First-principles data

With mBJ, we obtain for cristobalite-type boron arsenate (space group I-4) (at 2.5 GPa) (remark: doubtful) a reciprocal of the direction-averaged inverse hole effective mass of 2.774 m0. With rVV10, we obtain for cubic aluminum arsenide (at 1 GPa) a reciprocal of the direction-averaged inverse hole effective mass of 0.216 m0.